Computed values

[r2SCAN] zinc-blende ZnS, magnesium in an interstitial position (Mg_i), at the energy minimum of the migration path (remark: a rival form or path lies close; not checked against measurements): elastic dipole P at charge +2, Fermi level at the valence band maximum, with Pij = P δij (positive for expansion of the host) = 13.0 eV
[PBEsol on r²SCAN geometries] TiAl3 in I4/mmm, beryllium diffusion via vacancies, substituting for Al, as a complex with a vacant Al site (remark: not checked against measurements; activation energies built on it missed their lab check): barrier to migration parallel to the (001) plane = 1.17 eV, upper bound on the migration barrier for three-dimensional diffusion = 1.41 eV, E_saddle,max (solute hops) − E_min (solute–vacancy pair) = 1.23 eV
[LAK on r²SCAN geometries] MgZnO2 (Pmc21) with Hf on 12.5% of the Zn sites (2.6×10²¹ cm⁻³), ordered alloy, periodic array of neutral dopants, at the undoped r2SCAN lattice, no spin-orbit coupling (remark: not checked against measurements; the host is distorted throughout the cell): computed center of gravity of the in-gap impurity band relative to the valence-band maximum = 2.70 eV, computed offset from the valence band maximum to the bottom of the in-gap dopant band = 2.10 eV, computed energy above the VBM of the top of the impurity band in the bandgap = 2.91 eV, filling factor of the impurity band within the energy gap = 100 %, in-gap IB weight on Hf = 2 %, weight of the in-gap impurity band on the neighbors of Hf = 2 %
[r²SCAN+rVV10] α-cristobalite SiO2(101) with a single-silanol surface concentration of 4.9 × 10¹⁴ cm⁻², reaction Zr-O-H* + TiCl4 → Zr-O-TiCl3* + HCl (next cycle's ligand exchange; following O-H* + ZrCl4 → O-ZrCl3* + HCl and then O-ZrCl3* + H2O → O-ZrCl2(OH)* + HCl and then O-ZrCl2(OH)* + H2O → O-ZrCl(OH)2* + HCl and then O-ZrCl(OH)2* + H2O → O-Zr(OH)3* + HCl; the grafted Zr is bonded to one O and one OH of the surface), 1.63 nm² supercell (remark: not checked against measurements): reactant Ead (negative for exothermic adsorption) = -1.52 eV, energy of the separated products relative to the separated reactants for the best site identified = -0.48 eV
[RPBE//r²SCAN+rVV10] ZnCl2(100) (δ polymorph), reaction Zn(py)2* + 2 Cl* → Zn vacancy + ZnCl2(py)2(g) (py = pyridine) at a top Zn atom (originally bonded to 4 Cl), 1.82 nm² surface cell (remark: not checked against measurements): ΔE_des of the etch product = -0.26 eV
[r2SCAN] HfZrO4 in Pc, gallium–tungsten complex (Ga_Hf–W_Hf), ferroelectric orthorhombic phase with alternating (001) planes of Hf and Zr, q = +1 (remark: such values missed their lab check): initial-state O 1s core-level binding energy shift relative to the pristine crystal for an atom 3.8 Å from the defect center = -0.01 eV
[r²SCAN+rVV10 on r²SCAN geometries] chlorinated monoclinic HfO2(-111), with 2.3 terminal Cl and 6.9 bridging Cl per nm², recoil ejection of HfCl from the surface, kick along the outward normal to the group HfCl as a whole with ligands that it shared with its neighbours, which has 4 Hf-O, 2 Hf-Cl and 2 Cl-Hf bonds to the surface and whose Hf lies 2.16 Å below the highest atom, 1.31 nm² cell at 0 K (remark: not checked against measurements): neutral HfCl removal energy at frozen geometry = 19.51 eV
[HSE06] zinc-blende GaAs, carbon–gallium complex (C_As–Ga_As), energetically preferred configuration in each charge state (remark: the spin is unsure; it may have changed its form): charge transition level ε(+1/0) relative to the VBM at -2% biaxial strain in the (001) plane, most favorable defect orientation = 0.050 eV